Computed values

* amorphous oxide of Ga and Zn in the atomic ratio 2:1, O atom (neighbours Ga at 1.84 Å (which has 4 O), Ga at 1.87 Å (3 O), Zn at 1.95 Å (4 O); 2.62 Å from the defect) at an O vacancy holding two H (charge 0; as two H on metals; the missing O was bonded to 2 Ga and 1 Zn; nearest metals Ga at 1.7 Å, Ga at 1.9 Å, Zn at 2.0 Å, Zn at 3.0 Å and Ga at 3.1 Å): r2SCAN ΔSCF (remark: not checked against measurements; a learned potential made the glass) ΔBE(O 1s) relative to the O mean in the defect-free film -0.06 eV
* amorphous In-Ga-Zn oxide (In:Ga:Zn = 10:1:1), O atom (of a hydroxyl; neighbours In at 2.23 Å (which has 6 O), In at 2.26 Å (6 O), In at 2.48 Å (6 O); H at 0.977 Å; 0.98 Å from the defect) at interstitial H (charge -1; as a hydroxyl; nearest metals In at 2.4 Å, In at 2.7 Å, In at 2.8 Å, Ga at 2.9 Å and In at 3.4 Å): HSE06 ΔSCF on r2SCAN geometries (remark: a learned potential made the glass; the structure isn't a minimum in HSE06; it may ionize in a larger cell; metals trap two of the electrons, and in HSE06 such forms are almost never as stable as charge +1; includes a lasting rearrangement of the glass; without the cell's charged background, about 0.2 eV higher per unit of positive charge) ΔBE(O 1s) relative to the O mean in the defect-free film 1.55 eV
* a-HfO2 on a-Al2O3, O atom (bonded to 1 Al at 1.74 Å and 2 Hf at 2.09 to 2.32 Å; 2.6 Å from the defect's centre; 1.0 Å into the amorphous HfO2 from the interface) at an O vacancy with added H (charge -1; 0.3 Å into the amorphous HfO2 from the interface) in a stack: HSE06 ΔSCF (remark: atoms' shifts narrowly missed their lab check; one small model of the interface; includes a wider rearrangement of the stack) O 1s chemical shift relative to the same atom in the absence of the defect -0.17 eV
* a-Al2O3 on a-In3GaZn2O8, O atom (bonded to 1 W at 1.78 Å and 1 Zn at 2.15 Å with an angle of 102°; bonded to the added W; 6.3 Å into the amorphous In3GaZn2O8 from the other interface) at W on In's site with added H (charge +3; spin moment 1 μB; 7.0 Å into the amorphous In3GaZn2O8 from the interface) in a stack: HSE06 ΔSCF (remark: atoms' shifts narrowly missed their lab check; one small model of the interface; the mean of any spin-split line; includes a wider rearrangement of the stack) O 1s chemical shift relative to the same atom in the absence of the defect 1.80 eV
* amorphous oxide of In and Zn in the atomic ratio 1:2, O atom (neighbours Zn at 1.97 Å (which has 4 O), Zn at 2.03 Å (4 O), In at 2.11 Å (5 O), In at 2.31 Å (6 O); 2.23 Å from the defect) at an O vacancy (charge +2; the missing O was bonded to 2 In and 2 Zn; nearest metals Zn at 1.7 Å, In at 2.2 Å, In at 2.3 Å, Zn at 2.9 Å and Zn at 3.2 Å): LAK ΔSCF on r2SCAN geometries (remark: not checked against measurements; a learned potential made the glass; without the cell's charged background, about 0.2 eV higher per unit of positive charge) ΔBE(O 1s) relative to the O mean in the defect-free film 0.66 eV
* clean β-Ga2O3(010) surface, O atom (bonded to H and C, and to Ga of the surface; donating an H bond to O) of intact adsorbed MeOH, adsorbed at an areal density of 0.73/nm²: PBEsol ΔSCF on r2SCAN+rVV10 geometries (remark: not checked against measurements; the surface is metastable, as it has a lower form) O 1s core-electron binding energy shift (ΔCEBE) relative to O bonded to H and C in an isolated methanol molecule -0.16 eV
* amorphous In-Ga-Zn oxide (In:Ga:Zn = 1:3:6), O atom (neighbours Zn at 1.95 Å (which has 4 O), Zn at 1.97 Å (4 O), In at 2.14 Å (5 O), In at 2.28 Å (4 O); 3.15 Å from the defect) at an O vacancy (charge 0; the missing O was bonded to 3 In and 1 Zn; nearest metals In at 2.0 Å, Zn at 2.4 Å, In at 2.5 Å, In at 2.5 Å and In at 3.0 Å): HSE06 ΔSCF on r2SCAN geometries (remark: not checked against measurements; a learned potential made the glass; it may ionize in a larger cell) ΔBE(O 1s) relative to the O mean in the defect-free film -0.60 eV
* a-HfO2 on a-InGaZnO4, O atom (bonded to 1 H at 0.97 Å, 1 Zn at 2.04 Å and 2 In at 2.12 to 2.32 Å; bonded to the added H; 5.4 Å into the amorphous InGaZnO4 from the interface) at interstitial H (charge +1; 5.8 Å into the amorphous InGaZnO4 from the interface) in a stack: HSE06 ΔSCF (remark: atoms' shifts narrowly missed their lab check; one small model of the interface) ΔE_B(O 1s) referenced to the average line position inside the a-InGaZnO4 layer without the defect 2.14 eV
* amorphous InGaZnO_x (In/Ga/Zn molar ratio 1/3/2), O atom (neighbours Ga at 1.92 Å (which has 4 O), Ga at 1.94 Å (4 O), Zn at 2.01 Å (3 O), Zn at 2.07 Å (4 O); 3.51 Å from the defect) at an O vacancy holding one H (charge +1; as H on metal; the missing O was bonded to 1 Ga and 3 Zn; nearest metals Zn at 1.9 Å, Zn at 1.9 Å, Ga at 2.4 Å, Zn at 3.0 Å and Ga at 3.4 Å): HSE06 ΔSCF on r2SCAN geometries (remark: not checked against measurements; a learned potential made the glass; without the cell's charged background, about 0.2 eV higher per unit of positive charge) ΔBE(O 1s) relative to the O mean in the defect-free film 0.90 eV
* a-HfO2 on a-InGaZn4O7, O atom (bonded to 1 H at 1.00 Å, 1 Zn at 1.99 Å and 1 In at 2.08 Å; bonded to the added H; 2.1 Å into the amorphous InGaZn4O7 from the interface) at N on O's site with added H (charge +6; 4.0 Å into the amorphous InGaZn4O7 from the interface) in a stack: HSE06 ΔSCF (remark: atoms' shifts narrowly missed their lab check; one small model of the interface; includes a wider rearrangement of the stack; an unsure alignment; atoms move off their sites) O 1s chemical shift relative to the same atom in the absence of the defect 1.91 eV
* Ru(0001) with a quarter monolayer of atomic oxygen adsorbed at hcp hollows in a (2×2) arrangement, O atom (bonded to C; one of 3 alike) of intact adsorbed Cr(CO)6, adsorbed at an areal density of 0.99/nm²: RPBE ΔSCF on r2SCAN+rVV10 geometries (remark: not checked against measurements; at best metastable, as a reacted form is lower) ΔBE(O 1s) vs. O bonded to C in Cr(CO)6(g) (adsorbate-free surface work function Φ added) -1.80 eV
* bare (110)-oriented tungsten surface, O atom (in ClOW; bonded to W, and to W of the surface) of reacted WOCl4 (split into ClOW (on W) and 3 × Cl (on W)), adsorbed at an areal density of 0.88/nm²: PBEsol ΔSCF on r2SCAN+rVV10 geometries (remark: not checked against measurements; other products may be lower) ΔBE(O 1s) vs. O bonded to W in WOCl4(g) (adsorbate-free surface work function Φ added) -3.68 eV